compound & space group & system & method & remark & vacuum work function [eV] \\
\hline
(10-10) hexagonal Ta$_{2}$MoN$_{3}$ surface & P-62m & t$_{film}$ = 13.4 Å & r2SCAN+SOC & - & 4.7 \\
KTl & P63/mmc & (10-10) surface, 13.9 Å film & r2SCAN meta-GGA & doubtful & 2.4 \\
Ag4Zn5Al & P4/mmm & (110) surface, 5.9 Å film & DFT-LDA & - & 4.6 \\
(010) monoclinic Zr$_{2}$CoSi$_{2}$ surface & C2/m & t$_{film}$ = 7.7 Å & vdW-DF3-opt2 & - & 4.4 \\
(010) monoclinic Cd$_{5}$ZnO$_{6}$ surface & C2/m & t$_{film}$ = 14.7 Å & GGA-PBEsol & - & 4.7 \\
Nb5Mn4Ru & P4/mmm & (110) surface, 8.6 Å film & HSE06 hybrid DFT & doubtful: the cells may be in different spin or electronic states, so their differences needn't come from the stated change & 4.6 \\
Ag$_{3}$Sn & - & (100)-cut slab, film thickness ca. 9 Å, Miller–Bravais indices {11-20} in the hexagonal parent, Au substitution at the outermost Ag positions & r2SCAN meta-GGA & - & 4.6 \\
GdAl & - & (110) film, about 8 Å thick, with Ga for the outermost Al & r2SCAN meta-GGA & - & 3.4 \\
NiAgCu2 & I4/mmm & (100) surface, 9.3 Å film & DFT-LDA & - & 5.0 \\
Hf$_{2}$ZrSe$_{6}$ & - & neutral Se vacancy defect (VSe) (next to 2 Hf and 1 Zr) in a sheet, calculated in a cell of 27 atoms & GGA-PBEsol & - & 4.9 \\
(100) tetragonal ZrTaC$_{2}$ surface & P4/nmm & t$_{film}$ = 8.0 Å & vdW-DF-cx & - & 3.3 \\
SrPd2GaSi & P4/nmm & (100) surface, 6.4 Å film & GGA-PBEsol & - & 3.6 \\
(010) orthorhombic InGa$_{2}$N$_{2}$As surface & Imm2 & t$_{film}$ = 3.6 Å & vdW-DF3-opt2 & - & 3.8 \\
(10-10) rhombohedral Ta$_{6}$Nb surface & R-3 & t$_{film}$ = 10.6 Å & vdW-DF & - & 4.0 \\
(010) orthorhombic Mg$_{8}$Au$_{3}$Sn$_{2}$ surface & Cmmm & t$_{film}$ = 13.7 Å & mBEEF & - & 4.6 \\
(110) orthorhombic Mg$_{4}$La$_{2}$PtAg surface & Amm2 & t$_{film}$ = 7.8 Å & r2SCAN+D3(BJ) & - & 3.5 \\
(110) tetragonal NiAu$_{2}$ surface & I4/mmm & t$_{film}$ = 4.0 Å & GGA-PBEsol & - & 5.4 \\
(11-20) hexagonal LaHfAu$_{2}$Ga$_{2}$ surface & P-6m2 & t$_{film}$ = 8.9 Å & r2SCAN+SOC & - & 4.3 \\
(110) tetragonal HfPd$_{5}$In$_{4}$ surface & P4/mmm & t$_{film}$ = 9.4 Å & r2SCAN+SOC & - & 4.4 \\
(110) cubic AuInSn surface & F-43m & t$_{film}$ = 7.0 Å & HSE06 hybrid DFT & - & 4.3 \\
(10-10) trigonal HfZr$_{2}$Ru$_{3}$ surface & P-3m1 & t$_{film}$ = 11.8 Å & r2SCAN meta-GGA & - & 3.4 \\
LaAlGe$_{2}$ & - & (001)-cut slab, with a thickness of about 7 Å, orientation given in the ordered crystal's own axes & HSE06 hybrid DFT & doubtful: this k-mesh is coarse for a metal & 3.7 \\
(10-10) NiAs-type AlP surface & - & t$_{film}$ = 9.3 Å & DFT-LDA & - & 5.7 \\
(10-10) hexagonal ZrNi$_{3}$Ge$_{2}$ surface & P6$_{3}$/mmc & t$_{film}$ = 6.8 Å & r2SCAN+rVV10 & - & 4.7 \\
(010) monoclinic HfTiMo$_{2}$N$_{4}$ surface & C2/m & t$_{film}$ = 4.3 Å & r2SCAN meta-GGA & - & 3.4 \\
(101) tetragonal CsCo$_{2}$S$_{2}$ surface & I4/mmm & t$_{film}$ = 3.6 Å & r2SCAN meta-GGA & doubtful: the k-mesh, or the interpolation on it, may be too coarse & 4.1 \\
(001) orthorhombic Sc$_{2}$InN surface & Cmcm & t$_{film}$ = 4.5 Å & AM05 & - & 2.9 \\
(10-10) hexagonal Nb$_{3}$CN$_{2}$ surface & P-62m & t$_{film}$ = 17.8 Å & N12 & - & 3.6 \\
Mg$_{2}$PtAg$_{3}$O$_{6}$ & - & (010)-cut slab, film thickness ca. 14 Å, Miller–Bravais indices {11-20} in the hexagonal parent, Ca substitution at the outermost Mg positions & HISS & - & 4.5 \\
(110) cubic RhZnSb surface & F-43m & t$_{film}$ = 4.3 Å & GGA-PBEsol & - & 4.4 \\
(001) monoclinic Sc$_{4}$TiO$_{4}$Se$_{4}$ surface & C2/m & t$_{film}$ = 16.2 Å & GGA-PBEsol & - & 5.0 \\
(100) tetragonal ScZn$_{2}$Ga$_{2}$ surface & I4/mmm & t$_{film}$ = 3.9 Å & WC & - & 4.0 \\